Calculated properties

- Cu2SiO4 (I-42m): DFT (LDA) cell volume per atom 10.7 Å³/atom
- Sr2RuNbO6 (strontium ruthenium niobium oxide) (#123), at 1.5 GPa: DFT-r2SCAN (remark: doubtful) cell volume per atom 12.6 Å³/atom
- MgLa2SiO6 (#123): HSE06@PBE computed energy gap 4.82 eV
- SbBN2 (P-3m1), +4.5% uniaxial strain along [0001]: rev-vdW-DF2 hole effective mass mh* harmonically averaged over directions 0.587 mₑ, total energy per atom referenced to zero strain 1.804 meV per atom, uniaxial tensile stress (negative in compression) 0.957 GPa
- Ti-Ta-Al compound Ti2TaAl5 (#25): DFT-PBE (remark: doubtful: it includes the strain energy of another functional's geometry) heat of formation -0.35 eV per atom
- rock-salt titanium(III) nitride: r2SCAN+rVV10 density of states N(E) averaged over approximately EF ± 0.2 eV 0.393 states/eV per atom, average Fermi velocity 7.542 10⁵ m/s
- diiridium trioxide (Ir2O3) (#62): DFT-PBE heat of formation -0.17 eV per atom
- SmV4P2 (samarium vanadium phosphide) (#136): DFT-PBE heat of formation -0.74 eV per atom
- Ni8SiGe7 (#6), (001)-plane biaxial strain: +2.4%: DFT-PBEsol largest Ni–ligand distance in the first coordination shell 2.923 Å, lattice strain Δd/d0 of the (001) planes -2.747 %
- thortveitite-type Mg2As2O7 (C2/m): DFT-PBEsol electron band mass 0.40 mₑ
- MoCrO6 (Amm2), -1.5% biaxial strain in the (001) plane: MACE-MPA-0 (machine-learned potential) (remark: doubtful: it relaxed to a cell whose proportions differ from the given one's by over 8%) cell volume per atom 15.9 Å³/atom
- tetramanganese nitride (Mn4N) (#221), (111)-plane biaxial strain: -1.2%: DFT-PBE (remark: doubtful) net spin moment 0.32 μ_B/atom [experimental value: unstrained Mn4N (Pm-3m): saturation moment per atom 0.194 μB]